DFT results

compound; case; functional; remark; result
pristine C54 TiSi2(001); "surface Ti atom (bonded to H and 7 Si, and to Si of the adsorbate; 0.1 Å above the adsorbate-free surface's top heavy atom) beside intact adsorbed SiH3Cl, adsorbate coverage of 0.64 per nm²"; PBEsol ΔSCF on r2SCAN+rVV10 geometries; "its lab check passed, but had no case like this; the thin slab distorts; the surface is metastable, as it has a lower form; its calibration, in a metal, may not carry over; at best metastable, as a reacted form is lower"; E_B(Ti 2p3/2) (E_F = 0, calibrated to one experimental line) 453.83 eV
monoclinic HfO2(010) sandwiched between TiN(001) electrodes; "Ti atom (bonded to 5 N at 2.05 to 2.12 Å; 2.3 Å from the defect's centre; in the electrode's outer plane) at an O vacancy (2.2 Å into the monoclinic HfO2(010) from the electrode's outer plane) in a stack"; LAK ΔSCF on r2SCAN geometries; "atoms' shifts narrowly missed their lab check; one small model of the interface; the stack has a lower, rebuilt form"; "Ti 2p3/2 core-electron binding energy (CEBE) from the Fermi level, with one-line calibration to experiment 455.02 eV; ΔBE of Ti 2p (reference: mean line inside the electrode, defect absent) 0.05 eV"
(111) face of TiN with a full O adlayer, one-third H-capped, occupying the positions of the missing next N layer; "surface Ti atom (bonded to 3 O and 3 N, and to C of the adsorbate; 0.9 Å below the adsorbate-free surface's top heavy atom) beside intact adsorbed CF2, adsorbate coverage of 1.08 per nm²"; RPBE ΔSCF on r2SCAN+rVV10 geometries; "its lab check passed, but had no case like this; an idealized termination; its calibration, in a metal, may not carry over; at best metastable, as a reacted form is lower"; E_B(Ti 2p3/2) (E_F = 0, calibrated to one experimental line) 454.96 eV
hydroxylated monoclinic ZrO2(-111), with 4.5 bridging OH per nm²; Ti atom (bonded to 4 Cl, and to 2 O of the surface) of intact adsorbed TiCl4, coverage 0.75 per nm²; PBEsol ΔSCF on r2SCAN+rVV10 geometries; "its lab check passed, but had no case like this; its calibration, in a metal, may not carry over; a bond of the surface opens; less sure, as electrons probably drifted into a level that the hole pulls down; less sure for a transition metal in a compound"; Ti 2p3/2 BE (vs. E_vac of the adsorbate-free surface, one-point calibration to experiment) 462.33 eV
clean NiSi(010) (Pnma setting, b the shortest axis); "Ti atom (in I2Ti; bonded to 2 I, and to 3 Si and 3 Ni of the surface) of reacted TiI4 (split into I2Ti (on Ni and Si), I (on Si) and I (on Ni)), adsorbate coverage of 0.89 per nm²"; RPBE ΔSCF on r2SCAN+rVV10 geometries; "its lab check passed, but had no case like this; the thin slab distorts; the surface is metastable, as it has a lower form; its calibration, in a metal, may not carry over; other products may be lower; less sure for a transition metal in a compound"; E_B(Ti 2p3/2) (E_F = 0, calibrated to one experimental line) 454.17 eV
hydroxylated anatase TiO2(001), with 4.7 terminal OH per nm²; "surface Ti atom (bonded to 5 O, and to N of the adsorbate; 1.6 Å below the adsorbate-free surface's top heavy atom) beside intact adsorbed aniline, coverage 0.78 per nm²"; HSE06 ΔSCF on r2SCAN+rVV10 geometries; "the real surface's full reconstruction is left out; its calibration, in a metal, may not carry over; less sure, as electrons probably drifted into a level that the hole pulls down; less sure for a transition metal in a compound"; Ti 2p3/2 BE (vs. E_vac of the adsorbate-free surface, one-point calibration to experiment) 463.53 eV
hydroxylated wurtzite ZnO(10-10) with 3.0 terminal OH, 3.0 bridging OH and 3.0 H2O per nm²; "Ti atom (in Cl3Ti; bonded to 3 Cl, and to 2 O of the surface) of the adsorbed product of the step O-H* + TiCl4 → O-TiCl3* + HCl, adsorbate coverage of 0.75 per nm²"; HSE06 ΔSCF on r2SCAN+rVV10 geometries; "its lab check passed, but had no case like this; its calibration, in a metal, may not carry over; the product may have lower forms; less sure, as electrons probably drifted into a level that the hole pulls down; less sure for a transition metal in a compound"; Ti 2p3/2 BE (vs. E_vac of the adsorbate-free surface, one-point calibration to experiment) 461.97 eV
orthorhombic Hf0.5Zr0.5O2 capacitor with TiN(111) electrodes and an excess of 5.6 oxygen atoms per nm²; "Ti atom (bonded to 3 N at 1.98 to 2.11 Å, 2 O at 2.15 to 2.17 Å and 1 Cl at 2.35 Å; bonded to the added Cl; in the electrode's outer plane that the polarization points towards) at Cl on O's site (1.5 Å into the orthorhombic Hf0.5Zr0.5O2 from the electrode's outer plane that the polarization points towards) in a stack"; r2SCAN ΔSCF; "atoms' shifts narrowly missed their lab check; one small model of the interface; the oxide has a head-to-head domain wall"; "Ti 2p3/2 core-electron binding energy (CEBE) from the Fermi level, with one-line calibration to experiment 454.52 eV; ΔBE of Ti 2p (reference: mean line inside the electrode, defect absent) -0.64 eV"
α-quartz SiO2(0001) with 9.7 geminal silanols per nm²; Ti atom (bonded to 4 F, and to 2 O of the surface) of intact adsorbed TiF4, coverage 0.70 per nm²; HSE06 ΔSCF on r2SCAN+rVV10 geometries; "its lab check passed, but had no case like this; its calibration, in a metal, may not carry over; less sure, as electrons probably drifted into a level that the hole pulls down; less sure for a transition metal in a compound"; Ti 2p3/2 BE (vs. E_vac of the adsorbate-free surface, one-point calibration to experiment) 465.59 eV
bare Ti(0001) surface; "surface Ti atom (bonded to 9 Ti, and to O of the adsorbate; 0.1 Å above the adsorbate-free surface's top heavy atom; one of 2 alike) beside reacted MeOH (split into CH3O (on Ti) and H (on Ti)), adsorbate coverage of 0.84 per nm²"; r2SCAN ΔSCF on r2SCAN+rVV10 geometries; "its lab check passed, but had no case like this; other products may be lower"; "E_B(Ti 2p3/2) (E_F = 0, calibrated to one experimental line) 453.79 eV; titanium 2p3/2 core-electron binding energy shift (ΔCEBE) from the same level in the substrate 0.06 eV; Ti 2p3/2 CLS in the initial-state approximation, relative to the substrate peak 0.24 eV; final-state contribution to the Ti 2p3/2 core-level shift relative to the substrate peak -0.18 eV"